{"formula": "GaO3Si", "sg": "P-31m, trigonal", "case": "neutral silicon vacancy, Si-rich", "xc": "r2SCAN meta-GGA", "unrelaxed formation energy [eV]": 15.48}
{"formula": "CuLaSn", "sg": "P6_3/mmc, hexagonal", "case": "neutral tin vacancy, Sn-rich", "xc": "r2SCAN meta-GGA", "unrelaxed formation energy [eV]": 3.43}
{"formula": "Sr3Ag2Zn9", "sg": "Immm", "case": "neutral Ag vacancy, Ag-rich", "xc": "r2SCAN meta-GGA", "unrelaxed formation energy [eV]": 1.20}
{"formula": "Ti9SnO20", "sg": "C2/m", "case": "neutral Sn vacancy, Sn-rich", "xc": "r2SCAN meta-GGA", "unrelaxed formation energy [eV]": 12.77, "change of net moment [μB]": 2}
{"formula": "Co3Si", "sg": "P63/mmc", "case": "neutral Si vacancy, Si-rich", "xc": "r2SCAN meta-GGA", "unrelaxed formation energy [eV]": 2.49}
{"formula": "half-Heusler MgNiSb", "sg": "F-43m", "case": "neutral Sb vacancy, Sb-rich", "xc": "r2SCAN meta-GGA", "unrelaxed formation energy [eV]": 3.89}
{"formula": "CaSc2O4", "sg": "Pnma", "case": "neutral Sc vacancy, site 4c at 0.07 0.25 0.39, Sc-rich", "xc": "r2SCAN meta-GGA", "unrelaxed formation energy [eV]": 14.97}
{"formula": "schafarzikite-type MgO4Sb2", "case": "neutral magnesium vacancy, Mg-rich", "xc": "r2SCAN meta-GGA", "unrelaxed formation energy [eV]": 10.19}
{"formula": "Nb4VS8", "sg": "P63/mmc", "case": "neutral Nb vacancy, site 2b at 0 0 0.25, Nb-rich", "xc": "r2SCAN meta-GGA", "unrelaxed formation energy [eV]": 6.11}
{"formula": "CoPt5", "sg": "Cmmm, orthorhombic", "case": "neutral platinum vacancy, site 2c at 0.5 0 0.5, Pt-rich", "xc": "r2SCAN meta-GGA", "unrelaxed formation energy [eV]": 1.54}
{"formula": "Ag3BiSe4", "sg": "C2/m, monoclinic", "case": "neutral bismuth vacancy, Bi-rich", "xc": "r2SCAN meta-GGA", "unrelaxed formation energy [eV]": 2.52}
{"formula": "Ca4PtO6", "sg": "R-3c", "case": "neutral Pt vacancy, Pt-rich", "xc": "r2SCAN meta-GGA", "unrelaxed formation energy [eV]": 7.46}
{"formula": "GaRuO4", "sg": "P21/c", "case": "neutral Ru vacancy, Ru-rich", "xc": "r2SCAN meta-GGA", "unrelaxed formation energy [eV]": 10.57}
{"formula": "Ba3N4W", "sg": "Pbca, orthorhombic", "case": "neutral tungsten vacancy, W-rich", "xc": "r2SCAN meta-GGA", "unrelaxed formation energy [eV]": 14.16}
{"formula": "Ni2In3", "sg": "P-3m1", "case": "neutral In vacancy, site 2d at 1/3 2/3 0.65, In-rich", "xc": "r2SCAN meta-GGA", "unrelaxed formation energy [eV]": 2.37}
{"formula": "α-copper gallium oxide", "case": "neutral gallium vacancy, Ga-rich", "xc": "r2SCAN meta-GGA", "unrelaxed formation energy [eV]": 7.74}